First-principles data

Task: estimate the r²SCAN+rVV10 result for RbGa₃ (I-4m2).
Answer: cell volume per atom 24 Å^3/atom

Q: What does r²SCAN0 give for Rb₁₆Hg₇MnF₃₂ (P4/mmm)?
A: The cell volume per atom is 20 Å^3/atom.